First-principles data

At the the study of a defect (r2SCAN, against HSE06's band edges) level, copper at the cadmium position in orthorhombic Cd₃BeO₄ in Pmn2₁, orthorhombic shows a defect formation enthalpy at mid-gap E_F under the growth conditions most favourable to the defect of 0.48 eV and a formation energy of the defect on its preferred site (Fermi level at midgap, most favourable chemical potentials) of 0.48 eV.